Formula & System & Method & Remark & Log10 of the reaction probability per collision from the gas (300 °C, if the layer doesn't block it) \\
\hline
the reaction O2* → 2 O* on Ir(111) precovered with 3.1 acac per nm² & 1.61 nm² cell, acac: acetylacetonate & harmonic transition-state theory on rev-vdW-DF2 & this method missed its lab check on clean surfaces' barriers; the layer has a lower arrangement that the search missed; the barrier may be far too high, as the path may not begin at the reactant's lowest pose; counts from the reactant's rearranged layer; the top may be too high, as its layer is in a higher form than the reactant's; the search may have missed a lower arrangement of the layer; any barrier to entering the layer is left out & 0.0 \\
reaction Ru(acac)3* → Ru(CH3C(O)CHC(CH2)O)(acac)2* + H* on Ru(0001) precovered with 7.5 H per nm² & 1.59 nm² cell, acac: acetylacetonate & harmonic transition-state theory on RPBE//rev-vdW-DF2 & any barrier to entering the layer is left out; may be too fast, as any rise to the separated fragments isn't counted & -25.1 \\
N$_2$H$_4$(ad) → 2 NH$_2$(ad) on Mo(110) ((CH$_3$)$_3$CN precoverage: 1.7 nm⁻²) & supercell area of 1.75 nm² & harmonic transition-state theory on RPBE//rev-vdW-DF2 & any barrier to entering the layer is left out & 0.0 \\
surface reaction RhCl(PF3)2_ads → Rh(PF3)2_ads + Cl_ads on Rh(111) with 5.1 × 10¹⁴ cm⁻² of preadsorbed H & slab cell with a surface area of 1.57 nm² & harmonic transition-state theory on rev-vdW-DF2 & this method missed its lab check on clean surfaces' barriers; may be too fast, as any rise to the separated fragments isn't counted & 0.0 \\
Al(CH$_3$)$_3$* → Al(CH$_3$)$_2$* + CH$_3$* on acac-precovered, Al-terminated θ-CuAl$_2$(001) (1.6 acac/nm²) & 1.83 nm² cell, acac: acetylacetonate & harmonic transition-state theory on RPBE//rev-vdW-DF2 & may be too fast, as any rise to the separated fragments isn't counted & -10.0 \\